First-principles data

Calculations on L21 MnRh2Ti with optB86b-vdW yield a DOS within ~0.2 eV of E_F of 0.362 states/eV per atom, a mean carrier speed at the Fermi energy of 3.530 10⁵ m/s, a spin polarization around the Fermi energy of -21.70 % and a largest on-site spin moment of 3.706 μB.

Calculations on SrTiSb (space group I4/mmm) with DFT (r2SCAN) yield a DOS within ~0.2 eV of E_F of 0.964 states/eV per atom.

With HISS, we obtain for CdIr2Sn2 (space group P-3m1) (+2% biaxial strain in the (0001) plane) a DOS within ~0.2 eV of E_F of 0.314 states/eV per atom, an energy difference ΔE with respect to the unstrained lattice of 11.97 meV atom⁻¹ and a mean biaxial stress (tension positive) of 4.841 GPa.

With AM05, we obtain for Mg2Pd2Al (space group Immm) a DOS within ~0.2 eV of E_F of 0.377 states/eV per atom.

Calculations on rutile niobium(IV) oxide (space group P42/mnm) (on the lattice of MoO2) with hybrid DFT (HSE06) yield a DOS within ~0.2 eV of E_F of 0.490 states/eV per atom.

Calculations on Ta2NbC2Si (space group I4mm) with MS0 yield a DOS within ~0.2 eV of E_F of 0.221 states/eV per atom.

Calculations on La2AgGa3 (space group P3m1) (at 1.5 GPa) with DFT (r2SCAN) yield a DOS within ~0.2 eV of E_F of 0.231 states/eV per atom.

Calculations on SrAu2AgAl2 (space group P-3m1) with DFT (r2SCAN) yield a DOS within ~0.2 eV of E_F of 0.308 states/eV per atom, a direction-averaged ω_p of 5.307 eV, an unscreened plasma energy in the basal plane of 6.406 eV, a Drude ħω_p (c-axis component) of 1.556 eV, a direction-averaged resistivity scaling figure of merit (ρ_0λ) of 17.81 10⁻¹⁶ Ω m² and an ab-plane ρ × λ of 12.48 10⁻¹⁶ Ω m².

With r2SCAN+D3(BJ)-ATM, we obtain for CaPtZnAl2 (space group I4mm) a DOS within ~0.2 eV of E_F of 0.455 states/eV per atom.

Calculations on AuIn2Cu2Sb (space group R-3m) with LDA (VWN) yield a DOS within ~0.2 eV of E_F of 0.315 states/eV per atom.

With DFT-PBEsol, we obtain for ScGeTe (space group P4/nmm) a DOS within ~0.2 eV of E_F of 0.476 states/eV per atom, a G_VRH of 45.93 GPa, an E_Hill of 114.1 GPa, an elastic tensor component C11 of 137.9 GPa, an elastic tensor component C12 of 57.56 GPa and an elastic tensor component C13 of 41.65 GPa.

Calculations on WPtNi2 (space group I-4m2) with HISS yield a DOS within ~0.2 eV of E_F of 0.411 states/eV per atom and a mean carrier speed at the Fermi energy of 4.427 10⁵ m/s.

With SCAN+rVV10, we obtain for alpha-ditantalum carbide (space group P-3m1) (+1.6% biaxial strain in the (11-20) plane) a DOS within ~0.2 eV of E_F of 0.227 states/eV per atom, an energy difference ΔE with respect to the unstrained lattice of 11.66 meV atom⁻¹ and a mean biaxial stress (tension positive) of 8.420 GPa.

Calculations on IrO2 (space group P42/mnm) (-2.4% biaxial strain in the (110) plane) with DFT-PBEsol yield a DOS within ~0.2 eV of E_F of 0.453 states/eV per atom, a direction-averaged ω_p of 3.996 eV, a direction-averaged resistivity scaling figure of merit (ρ_0λ) of 11.87 10⁻¹⁶ Ω m², an energy difference ΔE with respect to the unstrained lattice of 30.10 meV atom⁻¹ and a mean biaxial stress (tension positive) of -19.94 GPa.

With DFT (r2SCAN), we obtain for Ni2CuAl (space group Pmmm) a DOS within ~0.2 eV of E_F of 0.340 states/eV per atom, a mean carrier speed at the Fermi energy of 5.488 10⁵ m/s, a G_VRH of 68.77 GPa, an E_Hill of 183.5 GPa, a Poisson's ratio (Hill) of 0.334 and a longitudinal wave speed c_L in a polycrystal of 6.008 km s⁻¹.

Calculations on Y3Hg2Ga (space group P4/mmm) with r2SCAN+D3(BJ) yield a DOS within ~0.2 eV of E_F of 0.703 states/eV per atom.

With DFT-PBEsol, we obtain for Hf2Ir (space group P4/mmm) a DOS within ~0.2 eV of E_F of 0.844 states/eV per atom, a G_VRH of 65.11 GPa, an E_Hill of 172.7 GPa, an elastic tensor component C11 of 243.7 GPa, an elastic tensor component C12 of 156.7 GPa and an elastic tensor component C13 of 123.3 GPa.

Calculations on InBSb2 (space group P-4m2) (+2% uniaxial strain along [100]) with DFT (r2SCAN) yield a DOS within ~0.2 eV of E_F of 0.088 states/eV per atom, an energy difference ΔE with respect to the unstrained lattice of 2.631 meV atom⁻¹ and an applied uniaxial stress (σ > 0 for tension) of 1.534 GPa.

Calculations on RhCu2Zn4 (space group I4/mmm) with AM05 yield a DOS within ~0.2 eV of E_F of 0.318 states/eV per atom.

With DFT-PBEsol, we obtain for SrCuSi (space group P4/nmm) (on the lattice of SrIrSi) a DOS within ~0.2 eV of E_F of 0.484 states/eV per atom, a direction-averaged ω_p of 3.647 eV, an unscreened plasma energy in the basal plane of 4.058 eV, a Drude ħω_p (c-axis component) of 2.643 eV, a direction-averaged resistivity scaling figure of merit (ρ_0λ) of 18.52 10⁻¹⁶ Ω m² and an ab-plane ρ × λ of 15.14 10⁻¹⁶ Ω m².

With hybrid DFT (HSE06), we obtain for Ti4RhCu (space group P4/mmm) a DOS within ~0.2 eV of E_F of 0.386 states/eV per atom.

Calculations on Mn2Ge (space group P63/mmc) with hybrid DFT (HSE06) yield a DOS within ~0.2 eV of E_F of 0.613 states/eV per atom, a spin polarization around the Fermi energy of -52.80 % and a largest on-site spin moment of 4.261 μB.

With hybrid DFT (HSE06), we obtain for HfWTi2C4 (space group R3m) a DOS within ~0.2 eV of E_F of 0.164 states/eV per atom.

With BEEF-vdW, we obtain for WRu5Si4 (space group P4/mmm) (remark: doubtful) a DOS within ~0.2 eV of E_F of 0.271 states/eV per atom.